DFT results

Formula	Case	Theory	Remark	Energy of the conduction valley at 0.21 along Γ→Z above the CBM, undoped host [eV]	Change on doping in the energy of the conduction valley at 0.21 of the way from Γ to Z relative to the band edge [eV]	R-valley energy referenced to the CBM in the undoped host [eV]	Change in the R-point conduction valley energy measured from the band edge due to doping [eV]
InAlP2 in the P-4m2 structure with 6.25% substitution of Al by Sn (6.8×10²⁰ cm⁻³)	non-SOC calculation, ordered alloy host at its undoped r2SCAN lattice constants, periodic neutral impurity array	HSE06 on r2SCAN geometries	not checked against measurements	0.135	-0.031	0.323	0.018